Computed values

With r2SCAN meta-GGA, we obtain for the 12 non-hydroxyl O atoms (those within 4 Å of the defect) at interstitial H (charge +1; as a hydroxyl; nearest metals Ga at 2.6 Å, Zn at 2.6 Å, Ga at 2.6 Å, Ga at 2.9 Å and Ga at 3.3 Å) in amorphous 2:3:1 indium-gallium-zinc oxide (remark: not checked against measurements; a learned potential made the glass; without the cell's charged background, about 0.2 eV higher per unit of positive charge) a mean initial-state O 1s binding-energy shift (relative to the same atoms without the defect) of 0.25 eV.

With ωB97M-V//ωB97X-D3(BJ), we obtain for the gas-phase dissociative ionization e⁻ + SiCl2(NMe2)2 → SiCl2(NMe2)⁺ + NMe2 + 2 e⁻ (remark: not checked against measurements) a thermochemical threshold energy at 0 K of 10.80 eV.

Calculations on W on the Hf site in monoclinic HfO2 (charge -1, spin 3/2, about C1 symmetry, nucleus: O with 2 Hf at 2.03 to 2.11 Å and 1 W at 2.11 Å, 2.11 Å from the atom with the most spin) with PBEsol on HSE06 geometries yield an isotropic ¹⁷O hyperfine coupling a of 2.27 MHz, an axial ¹⁷O hyperfine coupling b (A∥ = a + 2b) of 1.29 MHz, a quadrupole coupling eQVzz/h of ¹⁷O of -2.16 MHz and a net spin on the atom (in its Voronoi cell) of 0.092 electrons.

Calculations on the gas-phase ligand exchange Rh(CH2CHCH2)3 + AlH(CH3)2 → RhH(CH2CHCH2)2 + Al(CH2CHCH2)(CH3)2 with ωB97X-D3(BJ) yield a transition-state entropy at 298 K and 1 bar (relative to the separated reactants, singlet path, step 2 of 2) of -172.7 J/(mol K) and a zero-point contribution to the transition-state enthalpy (relative to the separated reactants, singlet path, step 2 of 2) of 4.2 kJ/mol.